First-principles data

Formula & Space group & Case & Method & Remark & Result \\
\hline
NH$_2$ adsorbed on the Ru(0001) surface precovered with 2.9 × 10^14 PF$_3$/cm² & - & simulation cell of 1.02 nm² in the surface plane & rev-vdW-DF2 & - & Bader net charge Q$_{ads}$ -0.29 e; adsorption-induced work function shift Δφ -0.27 eV; maximum harmonic vibrational wavenumber of the adsorbate 3404 cm⁻¹ \\
cubic boron monoarsenide & No. 216 & point defect Ti$_{B}$, total magnetic moment 0 μB for q = +1 and 1 μB for q = 0, metastable configuration at q = 0 & HSE06 hybrid DFT & it has rearranged away from the named sites & charge-state transition level (0/+) referenced to the VBM 0.75 eV; charge-state transition level (0/+) under the CBM 1.07 eV \\
gaseous Zr(vinyl)(NMe2)3 & - & name: tris(dimethylamido)(vinyl)zirconium & binary-encounter-Bethe (BEB) theory on Hartree-Fock orbitals with an ωB97M-V threshold & not checked against measurements & total electron-impact ionization cross section Q$_{ion}$(8 eV) 0.0423 Å²; total electron-impact ionization cross section Q$_{ion}$(10 eV) 1.03 Å²; total electron-impact ionization cross section Q$_{ion}$(12 eV) 2.62 Å²; total electron-impact ionization cross section Q$_{ion}$(15 eV) 5.58 Å²; total electron-impact ionization cross section Q$_{ion}$(20 eV) 12.3 Å²; total electron-impact ionization cross section Q$_{ion}$(30 eV) 22.5 Å² \\
c-boron nitride & - & Mg$_{B}$–H$_{i}$ center, charge -1, spin 1/2, about C3v symmetry, nucleus: N with 4 B at 1.56 to 1.59 Å, 3.14 Å from the atom with the most spin, mean of 3 alike & PBEsol on HSE06 geometries & this charge is never the stable one; the sign means little, as η is near 1 & ¹⁴N nuclear quadrupole coupling constant 0.15 MHz \\
bare Ta(110) slab & - & surface Ta atom (bonded to 10 Ta, and to C of the adsorbate; level with the adsorbate-free surface's top heavy atom) beside the adsorbed product of the step Et* → CH2=CH2* + H* (earlier: Et is adsorbed alone), adsorbed at an areal density of 0.81/nm² & r2SCAN ΔSCF on r2SCAN+rVV10 geometries & the product may have lower forms & binding energy of the Ta 4f7/2 photoemission line (zero at the Fermi level, calibrated using one measured line) 21.98 eV; Ta 4f7/2 BE shift from the substrate signal 0.42 eV; Ta 4f7/2 core-level shift excluding final-state screening, relative to the same line of the substrate 0.52 eV; final-state (screening) contribution to the Ta 4f7/2 binding energy shift from the substrate line -0.10 eV \\
antiparallel bilayer of MoSi2N4 sliding from AbBcBbA BaAcAaB to AbBcBbA CbBaBbC stacking & - & stacking order: bottom → top, anions: uppercase & optB86b-vdW & not checked against measurements; this method probably binds layers somewhat too strongly & interlayer binding energy (in AbBcBbA BaAcAaB stacking) 29.26 meV/Å²; sliding barrier (out of AbBcBbA BaAcAaB stacking) 38.43 meV per unit cell; sliding barrier per area (out of AbBcBbA BaAcAaB stacking) 5.266 meV/Å²; sliding barrier (out of AbBcBbA CbBaBbC stacking) 0.64 meV per unit cell \\
($\bar{1}$11)-oriented monoclinic HfO$_2$ after surface hydroxylation (2.3 × 10¹⁴ terminal and 2.3 × 10¹⁴ bridging OH groups/cm²) & - & Cl atom (bonded to W) of intact adsorbed WCl6, adsorbed at an areal density of 0.76/nm² & PBEsol ΔSCF on r2SCAN+rVV10 geometries & its lab check passed, but had no case like this; at best metastable, as a reacted form is lower; a bond of the surface opens; less sure, as electrons probably drifted into a level that the hole pulls down & binding energy E$_b$ of the chlorine 2p3/2 level with respect to the vacuum level of the surface without adsorbates (calibrated to one measured line) 203.65 eV \\
gaseous C2N2 & - & name: cyanogen & binary-encounter-Bethe (BEB) theory on G0W0 levels//ωB97X-D3(BJ) & this method missed its lab check & maximum total ionisation cross section by electron impact 5.92 Å² \\
bilayer of a-Al$_2$O$_3$ on top of a-InGaZn$_4$O$_7$ & - & Zn atom (bonded to 2 O at 2.00 to 2.15 Å and 1 Al at 2.77 Å; 1.2 Å from the defect's centre; 0.6 Å into the amorphous InGaZn4O7 from the interface) at an O vacancy (charge 0; 0.1 Å into the amorphous Al2O3 from the interface) in a stack & PBEsol ΔSCF on HSE06 geometries & atoms' shifts narrowly missed their lab check; one small model of the interface; includes a wider rearrangement of the stack & ΔE$_B$(Zn 2p) referenced to the average line position inside the a-InGaZn$_4$O$_7$ layer without the defect 0.13 eV; initial-state part of ΔE$_B$(Zn 2p) w.r.t. the mean E$_B$ of interior sites in amorphous InGaZn$_4$O$_7$ with the defect absent 0.85 eV; Zn 2p CLS, screening part (ref. mean line inside defect-free a-InGaZn$_4$O$_7$) -0.72 eV \\
zinc-blende GaP & F-43m & interstitial H, net spin 0 μB at charge +1 and 1 μB at charge 0, in a metastable form at charge +1 & HISS + one-dimensional multiphonon theory with HSE06 coupling & one charge is never the lowest (negative U); from an extrapolated curve; other routes probably dominate; such values missed their lab check badly, and real capture can be far faster & σ$_n$ (direct multiphonon, 300 K, q = +1) 9.3e-18 cm² \\
a bilayer of ZrSSe (S-Zr-Se from the bottom) on ZrS2 in AbC BcA stacking & - & sites lettered from the bottom, anions in capitals, strained to a common lattice & optB86b-vdW & not checked against measurements; sensitive to the choice of valence shells & energy difference ΔE from the AbC AbC configuration 27.73 meV per unit cell; vertical distance between the nearest atomic planes of adjacent layers 3.070 Å \\
OH-terminated β-Ga$_2$O$_3$(010) with 5.8 terminal OH/nm² plus 5.8 bridging OH/nm² & - & reaction O-InMe(dmp)* + H2O → O-In(OH)(dmp)* + CH4 (co-reactant's ligand exchange; following O-H* + InMe2(dmp) → O-InMe(dmp)* + CH4; the grafted In is bonded to two OH of the surface; dmp = 3-dimethylaminopropyl), 1.37 nm² slab cell & ωB97M-V//r2SCAN+rVV10 & r2SCAN+rVV10 missed its lab check on barriers; a higher saddle may lie on the way; the barrier may be largely the molecule's release from another site & activation energy from the adsorbed state 1.56 eV; apparent activation energy (TS relative to the separated reactants) 0.73 eV; E$_b$,rev referenced to the adsorbed products 1.59 eV \\